{"formula": "VTaSe4", "sg": "P-6m2", "xc": "PBE", "density of states within about 0.4 eV of the Fermi level [states/eV per atom]": 0.548, "spin polarisation near the Fermi level [%]": -14.09, "largest spin moment on one atom [μB]": 1.156}